Calculated properties

[rev-vdW-DF2//r2SCAN+rVV10] Si0.5Ge0.5(100)-(2×1), with one F on each dimer atom, etch step (*Ge)GeF3 + *Ge-F → *Ge + *Ge + GeF4(g) (GeF4 leaving, with a neighbour's F; once the site has reacted with 2 F2), 1.22 nm² cell (remark: not checked against measurements; one random arrangement of the alloy): reaction energy (to the adsorbed products, before desorption) = 0.85 eV
[RPBE//rev-vdW-DF2] bond scission in SiBr2* yielding SiBr* + Br* on Si-terminated HfSi(210) (axes chosen so that b < c < a) (remark: not checked against measurements): reaction energy (each species adsorbed separately) = -0.34 eV
[RPBE//rev-vdW-DF2] SiH3N(C(CH3)(NCH3))(CH3)* → Me-amd* + SiH3* on the Co/Si-terminated CoSi2(110) surface, Me-amd: N,N'-dimethylacetamidinate (remark: not checked against measurements): reaction energy (each species adsorbed separately) = -1.79 eV
[RPBE//rev-vdW-DF2] reaction Ti(cyclo[CCHCHCHCH])(Cp)* → Ti(Cp)* + cyclo[CCHCHCHCH]* on Si/Ti-terminated Ti5Si3(0001) (remark: this method puts whole depositions too far uphill; the program warned about an electronic state; an adsorbate's ring lies on the surface, and has nearly left its metal): reaction energy (each species adsorbed separately) = -0.12 eV
[optB88-vdW//rev-vdW-DF2] Si3H8* → SiH3SiH2SiH2* + H* on Co/Si-terminated CoSi(100) with 2.6 acac per nm², 1.56 nm² cell, acac: acetylacetonate (remark: not checked against measurements; an adsorbate has partly split; it may split as it lands): reaction energy (each species adsorbed separately) = 0.26 eV
[RPBE//rev-vdW-DF2] dissociation step *Ru(CH3)Cl3 → *RuCl3 + *CH3 on the (110) facet of RuAl terminated by both Al and Ru (remark: this method puts whole depositions too far uphill): reaction energy (each species adsorbed separately) = 0.57 eV
[RPBE//rev-vdW-DF2] reaction Al(iPr-amd)(C2H5)2* → Al(C2H5)2* + iPr-amd* on Al/Cu-terminated θ-CuAl2(101), iPr-amd: N,N'-diisopropylacetamidinate (remark: this method puts whole depositions too far uphill): reaction energy (each species adsorbed separately) = -0.30 eV
[HSE06-D3(BJ)//r2SCAN+rVV10] bare Ge(100), with buckled dimers (p(2×2)), reaction SiH3* → SiH2* + H* (further dissociation; following SiH3(NiPr2) → SiH3* + NiPr2*; the grafted Si is bonded to one Ge of the surface), lateral cell area of 1.28 nm² (remark: not checked against measurements): reaction energy (to the product, at the best site found) = -0.12 eV
[ωB97M-V//r2SCAN+rVV10 with a CCSD(T) cluster correction] amorphous SiO2 slab with an areal density of 4.1 OH per nm², etch step (*O)2Si(OH)2 + H2O(g) + H2O(g) → (*O)Si(OH)3 + *OH + H2O(g) (H2O breaking the Si-O back bond, with a second H2O as the proton's relay), starting geometry around one Si atom: Si-O bonds of 1.60, 1.63, 1.64 and 1.64 Å, in a cell of 1.45 nm² (remark: not checked against measurements; one patch of a glass that a learned potential made; one site of one small amorphous model; the surface is metastable, as it has a lower form): reaction energy (from the separated reactants to the separated products) = -0.14 eV, reaction energy (from the separated reactants to the adsorbed products, before desorption) = -0.80 eV
[HSE06-D3(BJ)//r2SCAN+rVV10] otherwise H-covered AlN(0001), reaction AlCH3(g) + NH2* → NH(AlH(CH3))* (insertion in a surface bond) at a surface Al atom, H on three top atoms in four, a neighbouring Al bears H, 1.00 nm² cell (remark: not checked against measurements; the surface rearranged as it relaxed): reaction energy (from the separated reactants to the product) = -3.60 eV
[r2SCAN+rVV10//rev-vdW-DF2] on Ru(10-11), the step SiH2OC(CH3)(CHC(CH3)(O))(a) → acac(a) + SiH2(a), acac: acetylacetonate (remark: not checked against measurements): reaction energy (each species adsorbed separately) = -0.81 eV
[rev-vdW-DF2] the reaction AlH(CH3)2* → Al(CH3)2* + H* on Al-terminated γ-TiAl(110) precovered with 8.8 Cl per nm², 1.37 nm² cell (remark: this method puts whole depositions too far uphill; the surface itself rearranges; the layer rearranges into a lower form than its reference; it may split as it lands; an adsorbed state may be short-lived; the layer has a lower arrangement that the search missed; the search may have missed a lower arrangement of the layer; may include a further rebuilding of the surface; the layer is metastable): reaction energy (each species adsorbed separately) = -0.14 eV
[ωB97M-V//r2SCAN+rVV10] β-ZrF4(100), ligand transfer F* + TiCl4 → Cl* + TiFCl3, which hands Cl to a top Zr atom (originally bonded to 6 F; already with 2 Cl in place of as many F), 1.54 nm² cell (remark: not checked against measurements; other bonds change too): reaction energy (from the separated reactants to the separated products) = 0.20 eV, reaction energy (from the separated reactants to the adsorbed products, before desorption) = -0.95 eV, desorption energy of the gaseous product = 1.15 eV
[r2SCAN+rVV10//rev-vdW-DF2] reaction HfH(cyclo[CCHCHCHCH])Cp(NH)Cl* → HfH(cyclo[CCHCHCHCH])(NH)Cl* + (Cp)* on Hf/N-terminated HfN(100) (remark: this method puts whole depositions too far uphill): reaction energy (each species adsorbed separately) = -0.01 eV
[RPBE//rev-vdW-DF2] reaction Al(CH3CH(CH2)CH3)(Me-amd)* → Al(Me-amd)* + CH3CH(CH2)CH3* on Al-terminated NiAl(100), Me-amd: N,N'-dimethylacetamidinate (remark: this method puts whole depositions too far uphill): reaction energy (each species adsorbed separately) = 0.14 eV
[rev-vdW-DF2] surface reaction cyclo[C(CH3)CH2CH2CHCH]* → MeCpH* + H* over the (100) facet of Rh, MeCpH: 1-methylcyclopentadiene (remark: not checked against measurements): reaction energy (each species adsorbed separately) = -0.48 eV
[r2SCAN+rVV10//rev-vdW-DF2] reaction Zr(cyclo[CCHCHCHCH])(Cp)* → Zr(Cp)* + cyclo[CCHCHCHCH]* on Si-terminated ZrSi2(021) (axes c < a < b) (remark: this method puts whole depositions too far uphill): reaction energy (each species adsorbed separately) = 0.53 eV
[r2SCAN+rVV10] otherwise H-covered InN(0001), reaction SiH3* + H* → SiH4(g) (recombinative desorption) at two neighbouring top atoms (In-SiH3 and In-H), H on three top atoms in four, 1.30 nm² cell (remark: not checked against measurements): reaction energy (to the separated products) = 1.15 eV
[RPBE//rev-vdW-DF2] CH2N* → CH2* + N* on the Ni/Si-terminated NiSi(010) surface (lattice parameters b < a < c) (remark: not checked against measurements): reaction energy (each species adsorbed separately) = -0.85 eV
[optB88-vdW//rev-vdW-DF2] dissociation of adsorbed Si2H6 into 2 adsorbed SiH3 on the Si-terminated Mo3Si(110) surface precovered with 8.9 Cl per nm², lateral cell area: 1.35 nm² (remark: not checked against measurements; an adsorbed state may be short-lived; the layer rearranges into a higher form than its reference, and a lower one may exist): reaction energy (each species adsorbed separately) = 1.62 eV
[HSE06-D3(BJ)//r2SCAN+rVV10] pristine InAs(110) surface, etch step (*As)2(*AsH)InF → the surface without it + InF(g) (InF leaving; once the site has reacted with 1 HF), A = 1.57 nm² per surface cell (remark: not checked against measurements): reaction energy (to the separated products) = 2.70 eV, desorption energy of the gaseous product = 1.10 eV
[rev-vdW-DF2 on r2SCAN+rVV10 geometries] HfSiO4 (amorphous), reaction Si-O + CH3OH → Si-OCH3 + H-O of one molecule with one Si-O bond, single reaction site picked for a low TS: breaking bond 1.6 Å, first shell of attacked Si 4 O, first shell of leaving O 2 Si, angle at leaving atom 130° (remark: the same calculation in r2SCAN+rVV10 missed its lab check on reaction energies; a learned potential made the glass; the search is unsure in glasses with a metal; the molecule splits at another bond first; the attacked bond doesn't fully break): reaction energy (from the free gas and the empty glass, negative if favourable) = -0.54 eV
[rev-vdW-DF2] SiF3N(CH3)2(a) → N(CH3)2(a) + SiF3(a) at the Si-terminated Mo5Si3(110) surface (remark: not checked against measurements): reaction energy (each species adsorbed separately) = -1.09 eV
[RPBE//rev-vdW-DF2] reaction Sc(N(CH3)2)2* + H* → Sc(N(CH3)2)* + HN(CH3)2* on Sc/Si-terminated ScSi(010) (axes c < a < b) (remark: this method puts whole depositions too far uphill): reaction energy (each species adsorbed separately) = 1.05 eV